When an aluminum–fluorine defect pair (Al_Zr–Fᵢ) in monoclinic zirconium oxide (charge -1, spin 1/2, about C1 symmetry, nucleus: Zr with 8 O at 2.05 to 2.36 Å, 2.23 Å from the atom with the most spin) is calculated with PBEsol on HSE06 geometries (remark: this charge is never the stable one; the isotropic part is numerically unsure by about 3 MHz; the isotropic part lacks core polarization), the isotropic ⁹¹Zr hyperfine coupling a is 10.1 MHz.
When a silicon–silicon defect pair (Si_Hf–Si_Hf) in HfZrO₄ (hafnium zirconate) in Pc (polar orthorhombic phase, Hf and Zr in alternate (001) planes, charge +1, spin 1/2, about C1 symmetry, nucleus: Zr with 7 O at 2.04 to 2.33 Å, 2.33 Å from the atom with the most spin) is calculated with PBEsol on HSE06 geometries (remark: a lower, rearranged state exists; the isotropic part is numerically unsure by about 3 MHz; the isotropic part lacks core polarization), the isotropic ⁹¹Zr hyperfine coupling a is 5.38 MHz.